DFT results

## β-Si3N4(0001) with 6.0 F and 6.0 NH per nm², etch step (*N)2(*NH)SiF + HF(g) → (*N)2SiF2···*NH2 (HF adding across the Si-N back bond (to *NH)), 1.50 nm² cell
r2SCAN+rVV10 results
change in outward dipole moment per cell from the initial surface to the transition state: -0.12 e Å
shift in the cell's outward dipole moment in the adsorbed-product state, referenced to the surface before the step: -0.17 e Å

## gas-phase dissociative ionization e⁻ + Si(iPr)F2 → SiF2⁺ + iPr + 2 e⁻
ωB97M-V//ωB97X-D3(BJ) results
remark: not checked against measurements
E$_{th}$ (thermochemical, 0 K): 12.09 eV

## 3C-SiC (F-43m), B migration by the interstitial mechanism, path: the lowest for long-range travel, charge +3
HSE06 results
remark: not checked against measurements
ΔP$_{min}$, lowest principal value of the transition-state elastic dipole tensor less the orientational average of the ground-state one (P > 0 for expansion): -4.1 eV
second-largest eigenvalue of the migration dipole tensor P$_{sad}$ − ⟨P$_{gs}$⟩, ground state averaged over its orientations, positive sign for dilation: 4.0 eV
largest principal value of the saddle-point elastic dipole tensor relative to the orientationally averaged ground-state dipole tensor (positive for lattice expansion): 19.3 eV

## non-crystalline InGaZnO$_{4}$ formed by cooling at 3 kelvin per picosecond, O atom (bonded to 1 In, 1 Ga and 1 Zn; 3.19 Å from the defect) at interstitial H (charge +1; as a hydroxyl; nearest metals Zn at 2.5 Å, In at 2.6 Å, Ga at 2.9 Å, Zn at 2.9 Å and Zn at 3.1 Å)
r2SCAN results
remark: not checked against measurements; a learned potential made the glass; includes a lasting rearrangement of the glass; without the cell's charged background, about 0.2 eV higher per unit of positive charge; with the core hole its sign may differ
ΔE$_{B}$(O 1s, initial state) with respect to the pristine-film O average: 0.00 eV
initial-state ΔBE(O 1s) vs. the same atom without the defect: 0.04 eV